1. InFeB2O6 (space group R-3): r2SCAN (remark: not the ground state) E_f -2.2 eV/atom
2. In3Ga4NAs6 (space group Cm): HISS theoretical E_g^dir 0.590 eV, orientationally averaged effective hole mass (harmonic average) 0.130 m0
3. Ga4CdZnO8 (space group C2/m): HSE06 cell length a 10.26 Å, b 6.047 Å, c 5.906 Å, density 6.407 g cm⁻³, mean nearest-neighbour distance 1.930 Å, cell angle beta (conventional cell) 124.2 °
4. indium monoxide (InO) (space group I4/mmm): r2SCANh theoretical E_gap 1.6 eV
5. wurtzite magnesium selenide (space group P63mc), +1.2% biaxial strain in the (10-10) plane: SOGGA11 strain energy 1.136 meV/atom, ⟨σ_∥⟩ (tension positive) 0.621 GPa
6. Rb2TeBr4I2 (space group C2/m), on the lattice of K2TeBr4I2: v2-sregTM theoretical E_g^dir 2.079 eV
7. Sn3Se2I2 (space group C2/m): LDA (remark: doubtful: it relaxed to a cell whose proportions differ from the given one's by over 8%) average volume per atom 32 Å^3/atom
8. Mo2Ti2CN (space group Imm2): PBEsol average volume per atom 12 Å^3/atom
9. NbTi2C2Si (space group P-6m2): PET-MAD-S 1.6 (machine-learned potential) softest optical mode frequency at q = 0 (negative if unstable) 88.24 cm⁻¹
10. TiMg6O8 (space group Fm-3m): PBEsol static relative permittivity 12
11. TiCsO6Br (space group P312): TASK conduction-band effective mass 0.96 m0
12. InYOSe2 (space group P4/nmm): SevenNet-l3i5 (machine-learned potential) average volume per atom 22 Å^3/atom
13. SnPd2Rh (space group P4/mmm): HSEsol density of states within about 0.2 eV of the Fermi energy 0.641 states/eV per atom, average electron speed at the Fermi level 3.943 10⁵ m/s
14. Pb2MgI6 (space group C2/m): rVV10 softest optical mode frequency at q = 0 (negative if unstable) 13.40 cm⁻¹
15. Mo5V (space group Cmmm): LDA (VWN) density of states within about 0.2 eV of the Fermi energy 0.556 states/eV per atom
16. Nb2CrCN2 (space group Immm), -3% biaxial strain in the (010) plane: PET-OMat-S (machine-learned potential) highest phonon frequency at q = 0 for the cell used in the calculation 716.5 cm⁻¹, strain energy 30.28 meV/atom, ⟨σ_∥⟩ (tension positive) -17.30 GPa
17. Sr2CuAl (space group R3m), on the lattice of Sr2PtAl: HSE06 theoretical E_gap 0.0 eV
18. Ni2Rh4Ti2B (space group I4/mmm): SevenNet-l3i5 (machine-learned potential) E_f -0.6 eV/atom
19. NaLiBe2Bi2 (space group P-3m1): PET-OMat-S (machine-learned potential) E_f 0.0 eV/atom
20. Zr2HfSr2O8 (space group C2/m): MACE-MPA-0 (machine-learned potential) polycrystalline transverse sound velocity 2.640 km/s, Debye temperature derived from elastic moduli 351.7 K
21. TlSe-type InKS2: PET-OMAD-S (machine-learned potential) K_0 25 GPa
22. Mg2LiNaI6 (space group Cm): LDA (remark: doubtful: it includes the strain energy of another functional's geometry) E_f -1.4 eV/atom
23. IrRuMoO6 (space group P3m1), +0.5% biaxial strain in the (0001) plane: PBEsol net magnetic moment μ 0.2 Bohr magnetons per atom
24. Pb3Ge2SeTe4 (space group R3m), on the lattice of Pb3Sn2SeTe4: PBEsol theoretical E_gap 0.7 eV